DFT results

Compound	Space group	Theory	Result
LaNiAuAl2	P4/nmm	DFT (r2SCAN)	La-5d N(E_F) per eV per La atom 1.01; La-4f N(E_F) per eV per La atom 0.083; Ni-3d N(E_F) per eV per Ni atom 0.61; Au-5d N(E_F) per eV per Au atom 0.090; Al-3p N(E_F) per eV per Al atom 0.63
CoNi3Si4	Pm	DFT (r2SCAN)	Co-3d N(E_F) per eV per Co atom 0.46; Ni-3d N(E_F) per eV per Ni atom 0.24; Si-3p N(E_F) per eV per Si atom 0.14